{"formula": "Tc3B4C", "sg": "P-6m2, hexagonal", "case": "wavelength: 633, thickness: 10", "xc": "r2SCAN", "chroma C*": 5, "share of sunlight that a flat surface absorbs [%]": 52, "transmittance of daylight through a film 10 nm thick [%]": 22, "width of the hyperbolic range of photon energy [eV]": 0.00, "contrast of the reflectance between polarisations at 633 nm [points]": 1}